Ge7S5SeTe in R3m, no. 160
functional: MACE-MPA-0 (machine-learned potential)
lowest ω_opt(Γ) (< 0 if imaginary): 26.90 cm⁻¹

In4NP2As in P3m1, no. 156
functional: GGA-PBEsol
cell volume per atom: 23.4 Å³/atom

Au4Ni2Li3 in C2/m
functional: HSE
heat of formation: -0.20 eV per atom

lithium nickel platinum selenide Li4NiPtSe4 in Cm, no. 8
functional: SevenNet-l3i5 (machine-learned potential)
heat of formation: -0.81 eV per atom

inverse Heusler AlCoMn2 in F-43m, no. 216
functional: r²SCAN
maximum local spin moment: 3.536 Bohr magnetons

ordered Cd0.25Zn0.75Se in I-42m, no. 121
functional: r²SCAN
stiffness matrix element C33: 82.07 GPa
stiffness matrix element C44: 35.58 GPa
polycrystalline Poisson's ratio ν (Hill average): 0.318
longitudinal sound speed in the polycrystalline material: 4.220 km/s
aggregate shear-wave velocity VS: 2.180 km/s
θD^el: 251.9 K

MgPb2SnS4 in C2/m
functional: DFT-LDA
remark: doubtful: the gap is so narrow that the bands may be inverted
electron effective mass m*: 0.24 m0

cesium scandium iodide Cs2ScI5 in P4/mmm, no. 123, uniaxial [001] strain of +1.5%
functional: optB86b-vdW
remark: doubtful
harmonic mean of the directional hole effective masses: 0.953 m0

magnesium iridium zinc oxide Mg2IrZnO6 in R3, no. 146
functional: r²SCAN
unit-cell parameter a: 5.131 Å
length of lattice vector c: 13.75 Å
D_calc: 6.392 g/cm³
average nearest-neighbor distance ⟨dNN⟩: 1.964 Å

TiWSi2C4 in P3m1, no. 156, P3m1 ordering, 40% unlike pairs
functional: MS-B86bl
remark: doubtful: it includes the strain energy of another functional's geometry
ΔE relative to the P3m1 ordered structure (20% unlike pairs): 65.76 meV atom⁻¹

Ag2CdSiS3Te in Cm, +1.6% biaxial strain in the (001) plane
functional: HSE
unit-cell parameter a: 8.385 Å
lattice parameter b: 8.104 Å
length of lattice vector c: 7.093 Å
D_calc: 4.865 g/cm³
average nearest-neighbor distance ⟨dNN⟩: 2.351 Å
minimum distance from Te to its nearest neighbors: 2.519 Å

CaCrO2 in P4/mmm, on the lattice of CaCuO2
functional: DFT-LDA
net magnetic moment μ: 0.47 μ_B/atom

GeIrSi in Pnma, no. 62
functional: GGA-PBEsol
density of states within about 0.4 eV of the Fermi energy: 0.327 states/eV per atom

nickel manganese niobium oxide NiMn2NbO6 in P1, no. 1
functional: CHGNet 0.3.0 (machine-learned potential)
VRH shear modulus G: 37.12 GPa
Young's modulus (Voigt–Reuss–Hill average): 100.8 GPa
polycrystalline Poisson's ratio ν (Hill average): 0.358
longitudinal sound speed in the polycrystalline material: 5.669 km/s
aggregate shear-wave velocity VS: 2.667 km/s
θD^el: 397.4 K

iron mercury oxide FeHgO in C2/m, no. 12, AFM, alternating (010) planes
functional: GGA-PBEsol
maximum local spin moment: 2.662 Bohr magnetons

CO2 phase I, P = 4 GPa
functional: Hartree-Fock
calculated Eg: 17.67 eV